First-principles data

Experiment gives unstrained AlSb (F-43m) a hole mass of 0.4 m_e (mean value). PBE gives AlSb (F-43m) (-1.5% biaxial strain in the (001) plane) a hole effective mass (harmonic mean over directions) of 0.170 m_e, a strain energy of 3.468 meV atom⁻¹ and a mean biaxial stress (tension positive) of -1.256 GPa.
revTPSS predicts that InCu₂Au₂Sb (I4mm, No. 107) has an electronic density of states near the Fermi level (within about 0.2 eV) of 0.306 states/eV per atom.
PBEsol predicts that CuAlO2 (P3m1) has a formation energy of -1.65 eV per atom.
LDA gives Li₅PS₄Cl₂ (Amm2, No. 38) (+1.5% strain along [010], no Poisson relaxation) (remark: doubtful) a hole effective mass (harmonic mean over directions) of 1.320 m_e.
r²SCAN gives ordered Ba₀.₈Sr₀.₂SnO₃ (P4/mmm, No. 123) a formation energy of -2.50 eV per atom.
PBEsol predicts that ordered LiTa₀.₅Nb₀.₅O₃ (C2, No. 5) (+1% strain along [001], no Poisson relaxation) (remark: doubtful) has a hole effective mass (harmonic mean over directions) of 1.496 m_e.
LDA (VWN) predicts that YNiBi (F-43m) (on the lattice of YPtBi) has a net magnetic moment μ of 0.00 μ_B/atom.
PBE predicts that WMoN2 (Pmm2) (-2% biaxial strain in the (100) plane) has a unit-cell edge length a of 2.910 Å, a lattice constant b of 2.819 Å, a cell parameter along the c axis of 4.881 Å, a density of 12.76 g cm⁻³, an avg. NN distance rNN of 2.156 Å and a minimum distance from N to its nearest neighbors of 2.131 Å.